First-principles data

triclinic In2P2S2Te3Se3 [No. 1] by LDA (remark: doubtful: it includes the strain energy of another functional's geometry) => energy of mixing from InPSSe3 and InPSTe3 in the P1 structure 12.78 meV/atom
triclinic In2P2S2TeSe5 [No. 1] by HSE06 (remark: doubtful: it includes the strain energy of another functional's geometry) => energy of mixing from InPSSe3 and InPSTe3 in the P1 structure 4.683 meV/atom
triclinic In2P2S2Te5Se [No. 1] by HSE06 (remark: doubtful: it includes the strain energy of another functional's geometry) => energy of mixing from InPSSe3 and InPSTe3 in the P1 structure 4.344 meV/atom